DFT results

Formula & Space group & System & Method & Enthalpy difference with respect to the P3m1 structure [meV atom⁻¹] \\
\hline
Co1 Cu1 & R-3m & under an applied pressure of 2 GPa & MEAM (force field) & 55.36 \\